First-principles data

## a-InGaZnO4 (cooling rate 3 K/ps), O atom (neighbours Ga at 1.91 Å (which has 5 O), In at 2.07 Å (5 O), In at 2.12 Å (5 O); 2.42 Å from the defect) at an O vacancy (charge +2; the missing O was bonded to 3 In and 1 Zn; nearest metals In at 2.2 Å, In at 2.3 Å, In at 2.6 Å, Zn at 2.7 Å and Ga at 3.1 Å)
r2SCAN with half a core hole results
remark: such values missed their lab check; a learned potential made the glass
E_onset(with defect) − E_onset(without defect) for the same atom's O K-edge absorption: -0.24 eV
ΔE_centroid (O K-edge XAS, relative to the same atom without the defect): -0.30 eV

## amorphous GaZnO_x (Ga/Zn = 1/2), O atom (neighbours Ga at 1.86 Å (which has 4 O), Ga at 1.88 Å (4 O), Zn at 2.02 Å (4 O); 3.78 Å from the defect) at an O vacancy (charge 0; the missing O was bonded to 1 Ga and 2 Zn; nearest metals Zn at 1.4 Å, Ga at 1.5 Å, Zn at 2.2 Å, Ga at 3.2 Å and Ga at 3.5 Å)
r2SCAN with a full core hole results
remark: such values missed their lab check; a learned potential made the glass
E_onset(with defect) − E_onset(without defect) for the same atom's O K-edge absorption: -0.12 eV
ΔE_centroid (O K-edge XAS, relative to the same atom without the defect): 0.08 eV

## amorphous In-Ga oxide (In:Ga = 1:2), O atom (neighbours Ga at 1.90 Å (which has 5 O), In at 2.04 Å (6 O), In at 2.07 Å (5 O); 3.62 Å from the defect) at an O vacancy (charge 0; the missing O was bonded to 1 In and 2 Ga; nearest metals Ga at 1.4 Å, Ga at 2.0 Å, In at 2.1 Å, Ga at 3.4 Å and Ga at 3.4 Å)
r2SCAN with a full core hole results
remark: such values missed their lab check; a learned potential made the glass
E_onset(with defect) − E_onset(without defect) for the same atom's O K-edge absorption: -0.24 eV
ΔE_centroid (O K-edge XAS, relative to the same atom without the defect): 0.45 eV

## amorphous GaZnO_x (Ga/Zn = 2/1), O atom (neighbours Ga at 1.82 Å (which has 4 O), Ga at 1.83 Å (4 O), Zn at 2.02 Å (4 O); 2.28 Å from the defect) at an O vacancy (charge +2; the missing O was bonded to 3 Ga; nearest metals Ga at 2.3 Å, Ga at 2.4 Å, Ga at 2.7 Å, Zn at 2.9 Å and Ga at 3.1 Å)
r2SCAN with a full core hole results
remark: such values missed their lab check; a learned potential made the glass; includes a lasting rearrangement of the glass
E_onset(with defect) − E_onset(without defect) for the same atom's O K-edge absorption: 0.03 eV
ΔE_centroid (O K-edge XAS, relative to the same atom without the defect): -0.40 eV

## amorphous multicomponent oxide with In, Ga and Zn cations in a mole ratio of 3:1:1, O atom (neighbours Zn at 2.07 Å (which has 4 O), In at 2.10 Å (5 O), In at 2.27 Å (4 O), In at 2.29 Å (6 O); 1.7 Å from the defect) at an O vacancy (charge +2; the missing O was bonded to 2 In and 2 Zn; nearest metals In at 2.0 Å, In at 2.2 Å, Zn at 2.6 Å, Zn at 2.9 Å and Zn at 3.1 Å)
r2SCAN with a full core hole results
remark: such values missed their lab check; a learned potential made the glass; includes a lasting rearrangement of the glass
E_onset(with defect) − E_onset(without defect) for the same atom's O K-edge absorption: -0.42 eV
ΔE_centroid (O K-edge XAS, relative to the same atom without the defect): -0.14 eV

## amorphous GaZnO_x (Ga/Zn = 1/1), O atom (neighbours Ga at 1.93 Å (which has 4 O), Ga at 1.94 Å (4 O), Ga at 1.97 Å (4 O), Zn at 2.20 Å (4 O); 1.89 Å from the defect) at an O vacancy (charge +2; the missing O was bonded to 2 Ga and 1 Zn; nearest metals Ga at 1.7 Å, Ga at 2.0 Å, Zn at 2.3 Å, Ga at 2.6 Å and Ga at 2.7 Å)
LAK with a full core hole on r2SCAN geometries results
remark: such values missed their lab check; a learned potential made the glass
E_onset(with defect) − E_onset(without defect) for the same atom's O K-edge absorption: 0.24 eV
ΔE_centroid (O K-edge XAS, relative to the same atom without the defect): -0.41 eV

## amorphous In-Ga oxide (In:Ga = 2:1), O atom (neighbours Ga at 2.07 Å (which has 6 O), In at 2.11 Å (6 O), In at 2.14 Å (6 O), In at 2.42 Å (7 O); 3.67 Å from the defect) at an O vacancy (charge +2; the missing O was bonded to 2 In and 2 Ga; nearest metals In at 1.8 Å, Ga at 2.1 Å, In at 2.2 Å, Ga at 2.6 Å and Ga at 3.4 Å)
r2SCAN with half a core hole results
remark: such values missed their lab check; a learned potential made the glass; includes a lasting rearrangement of the glass
E_onset(with defect) − E_onset(without defect) for the same atom's O K-edge absorption: 0.15 eV
ΔE_centroid (O K-edge XAS, relative to the same atom without the defect): -0.02 eV

## amorphous multicomponent oxide with In, Ga and Zn cations in a mole ratio of 4:1:1, O atom (neighbours Ga at 1.87 Å (which has 4 O), Ga at 1.98 Å (4 O), Zn at 2.05 Å (3 O), In at 2.18 Å (5 O); 2.54 Å from the defect) at an O vacancy (charge 0; the missing O was bonded to 2 In, 1 Ga and 1 Zn; nearest metals Zn at 1.7 Å, Ga at 1.7 Å, In at 2.4 Å, In at 2.4 Å and Ga at 3.3 Å)
r2SCAN with half a core hole results
remark: such values missed their lab check; a learned potential made the glass
E_onset(with defect) − E_onset(without defect) for the same atom's O K-edge absorption: -0.66 eV
ΔE_centroid (O K-edge XAS, relative to the same atom without the defect): -0.19 eV

## amorphous In-Zn oxide (In:Zn = 5:1), O atom (of a hydroxyl; neighbours Zn at 2.04 Å (which has 4 O), In at 2.20 Å (6 O), Zn at 2.25 Å (4 O); H at 0.965 Å; 0.97 Å from the defect) at interstitial H (charge +1; as a hydroxyl; nearest metals Zn at 2.6 Å, In at 2.7 Å, Zn at 2.8 Å, In at 2.9 Å and In at 3.2 Å)
LAK with a full core hole on r2SCAN geometries results
remark: such values missed their lab check; a learned potential made the glass
E_onset(with defect) − E_onset(without defect) for the same atom's O K-edge absorption: 1.84 eV
ΔE_centroid (O K-edge XAS, relative to the same atom without the defect): 0.79 eV

## amorphous In-Ga-Zn oxide (In:Ga:Zn = 10:1:1), O atom (neighbours Ga at 1.81 Å (which has 4 O), Zn at 1.88 Å (4 O), In at 2.15 Å (5 O); 3.6 Å from the defect) at an O vacancy (charge 0; the missing O was bonded to 2 In and 1 Ga; nearest metals In at 1.7 Å, Ga at 1.8 Å, In at 2.6 Å, Zn at 3.7 Å and Ga at 3.8 Å)
r2SCAN with half a core hole results
remark: such values missed their lab check; a learned potential made the glass
E_onset(with defect) − E_onset(without defect) for the same atom's O K-edge absorption: 0.32 eV
ΔE_centroid (O K-edge XAS, relative to the same atom without the defect): 0.20 eV

## amorphous InGaO_x (In/Ga = 1/5), O atom (of a hydroxyl; neighbours Ga at 2.00 Å (which has 5 O), In at 2.22 Å (6 O), In at 2.32 Å (5 O); H at 0.991 Å; 0.99 Å from the defect) at interstitial H (charge +1; as a hydroxyl; nearest metals Ga at 2.5 Å, Ga at 2.6 Å, In at 2.8 Å, Ga at 2.8 Å and In at 2.9 Å)
r2SCAN with half a core hole results
remark: such values missed their lab check; a learned potential made the glass
E_onset(with defect) − E_onset(without defect) for the same atom's O K-edge absorption: 2.15 eV
ΔE_centroid (O K-edge XAS, relative to the same atom without the defect): 1.46 eV

## Ga2O3 with an amorphous structure, O atom (neighbours Ga at 1.88 Å (which has 5 O), Ga at 1.89 Å (4 O), Ga at 1.95 Å (4 O); 2.91 Å from the defect) at an O vacancy (charge 0; the missing O was bonded to 3 Ga; nearest metals Ga at 2.1 Å, Ga at 2.1 Å, Ga at 2.3 Å, Ga at 3.0 Å and Ga at 3.2 Å)
r2SCAN with a full core hole results
remark: such values missed their lab check; a learned potential made the glass
E_onset(with defect) − E_onset(without defect) for the same atom's O K-edge absorption: -0.47 eV
ΔE_centroid (O K-edge XAS, relative to the same atom without the defect): -0.17 eV

## amorphous multicomponent oxide with In, Ga and Zn cations in a mole ratio of 2:2:1, O atom (of a hydroxyl; neighbours In at 2.16 Å (which has 5 O), In at 2.24 Å (6 O), In at 2.30 Å (6 O); H at 1.020 Å; 1.02 Å from the defect) at interstitial H (charge +1; as a hydroxyl; nearest metals In at 2.3 Å, In at 2.6 Å, In at 2.7 Å, In at 2.7 Å and Ga at 3.0 Å)
LAK with a full core hole on r2SCAN geometries results
remark: such values missed their lab check; a learned potential made the glass; includes a lasting rearrangement of the glass
E_onset(with defect) − E_onset(without defect) for the same atom's O K-edge absorption: 2.19 eV
ΔE_centroid (O K-edge XAS, relative to the same atom without the defect): 1.39 eV

## amorphous In-Ga-Zn oxide (In:Ga:Zn = 1:4:1), O atom (neighbours Ga at 1.83 Å (which has 4 O), Ga at 1.92 Å (5 O), In at 2.12 Å (6 O); 3.65 Å from the defect) at an O vacancy (charge 0; the missing O was bonded to 1 In and 2 Ga; nearest metals In at 1.2 Å, Ga at 1.6 Å, Ga at 3.2 Å, Ga at 3.3 Å and Ga at 3.4 Å)
r2SCAN with half a core hole results
remark: such values missed their lab check; a learned potential made the glass; includes a lasting rearrangement of the glass
E_onset(with defect) − E_onset(without defect) for the same atom's O K-edge absorption: -0.47 eV
ΔE_centroid (O K-edge XAS, relative to the same atom without the defect): -0.03 eV